DFT results

Compound & Space group & Functional & Remark & Energy of mixing from LuTaO4 and LuNbO4 in the Cmmm structure [meV/atom] \\
\hline
Lu2TaNbO8 & Immm & PBEsol & doubtful: the cell and its end members may not have kept one structure & -0.012 \\